* Tl8Al (I4/mmm): LDA density of states within about 0.2 eV of the Fermi energy 0.435 states/eV per atom
* In2SSe2 (R3m): r2SCAN-L computed energy band gap 0.4 eV